compound; case; functional; remark; result
S substituting for Ru at the coincidence interface of RuAl(110) with Si-terminated 3C-SiC(111); ground-state solute site, one solute per 1.64 nm² of interface, lattice-matched at 13:20 surface cells with a 16.1° twist, SiC strained by 0.8% and -1.3%; r2SCAN; "an idealized interface, with no sites tried inside the SiC; the host has moments that may be an artifact"; "nearest Si neighbour distance from the S solute 2.14 Å; nearest Ru neighbour distance from the S solute 2.40 Å; nearest Al neighbour distance from the S solute 2.40 Å; Bader charge of the S solute -1.49 e; Hirshfeld magnetic moment of the S solute 0.00 Bohr magnetons; V_Vor(S solute) 15.9 Å3"
S_Ni substitutional defect at the Σ11 (113) symmetric [1-10]-tilt grain boundary in fluorite NiSi2; site of lowest segregation energy, one solute atom per 0.72 nm²; r2SCAN; -; "nearest Si neighbour distance from the S solute 2.12 Å; nearest Ni neighbour distance from the S solute 2.84 Å; Bader charge of the S solute -1.47 e; V_Vor(S solute) 16.9 Å3"
S substituting for Ti at the (101) twin boundary in C54 TiSi2; most stable site, one solute atom per 0.80 nm², with a the shortest axis and c the longest; r2SCAN; -; "nearest Si neighbour distance from the S solute 2.15 Å; nearest Ti neighbour distance from the S solute 2.62 Å; Bader charge of the S solute -1.47 e; V_Vor(S solute) 15.2 Å3"
MnP-type NiSi with S substituted on Si sites at the (111) twin boundary; site of lowest segregation energy, one solute atom per 1.14 nm²; r2SCAN; -; "nearest Si neighbour distance from the S solute 2.18 Å; nearest Ni neighbour distance from the S solute 2.21 Å; Bader charge of the S solute -0.99 e; V_Vor(S solute) 12.8 Å3"
S substituting for Si at the coincidence interface of C54 TiSi2(001) with two sheets of graphene; most stable site, one solute atom per 0.59 nm², matched at 1:4 surface cells, rotated by 0.1°, graphene strained by -2.8% and -3.4%, with a the shortest axis and c the longest; r2SCAN+rVV10; an idealized interface, with no sites tried inside the graphene; "nearest Si neighbour distance from the S solute 2.29 Å; nearest Ti neighbour distance from the S solute 2.39 Å; nearest C neighbour distance from the S solute 3.14 Å; Bader charge of the S solute -1.25 e; V_Vor(S solute) 18.7 Å3"
S substituting for Mo at the coincidence interface of tetragonal MoSi2(110) with Si-terminated 3C-SiC(111); ground-state solute site, one solute per 0.71 nm² of interface, lattice-matched at 4:9 surface cells with a 0.1° twist, SiC strained by -2% and -2.3%; r2SCAN; an idealized interface, with no sites tried inside the SiC; "nearest Si neighbour distance from the S solute 2.17 Å; nearest C neighbour distance from the S solute 2.90 Å; Bader charge of the S solute -1.57 e; V_Vor(S solute) 15.6 Å3"
S at the coincidence interface of Cu(111) with β-Si3N4(0001); most stable site, one solute atom per 0.50 nm², matched at 9:1 surface cells, rotated by 0°, Si3N4 strained by -0.3% and -0.3%; r2SCAN; an idealized interface, with no sites tried inside the Si3N4; "nearest Si neighbour distance from the S solute 2.17 Å; nearest Cu neighbour distance from the S solute 2.18 Å; nearest N neighbour distance from the S solute 2.94 Å; Bader charge of the S solute -1.06 e; V_Vor(S solute) 14.6 Å3"
S-for-Mo substitution at the (112)[1-10] symmetric tilt grain boundary in MoSi2 with the C11b structure; site of lowest segregation energy, one solute atom per 0.82 nm²; r2SCAN; -; "nearest Si neighbour distance from the S solute 2.34 Å; nearest Mo neighbour distance from the S solute 2.56 Å; V_Vor(S solute) 16.5 Å3"
S-for-W substitution at the (103)[010] symmetric tilt grain boundary in WSi2 with the C11b structure; site of lowest segregation energy, one solute atom per 1.00 nm²; r2SCAN; -; "nearest Si neighbour distance from the S solute 2.20 Å; nearest W neighbour distance from the S solute 2.55 Å; Bader charge of the S solute -1.53 e; V_Vor(S solute) 14.1 Å3"
S substituting for Al at the coincidence interface of NiAl(110) with Si-terminated 3C-SiC(111); most stable site, one solute atom per 1.16 nm², matched at 10:14 surface cells, rotated by 10.9°, SiC strained by 1.4% and -0.6%; r2SCAN; an idealized interface, with no sites tried inside the SiC; "nearest Si neighbour distance from the S solute 2.18 Å; nearest Ni neighbour distance from the S solute 2.26 Å; nearest Al neighbour distance from the S solute 2.64 Å; Bader charge of the S solute -1.15 e; Hirshfeld magnetic moment of the S solute 0.00 Bohr magnetons; V_Vor(S solute) 14.2 Å3"
S substituting for Co at the Σ9 (221)[1-10] symmetric tilt grain boundary in fluorite CoSi2; site of lowest segregation energy, one solute atom per 1.27 nm²; r2SCAN; -; "nearest Si neighbour distance from the S solute 2.20 Å; nearest Co neighbour distance from the S solute 2.37 Å; Bader charge of the S solute -1.39 e; V_Vor(S solute) 14.3 Å3"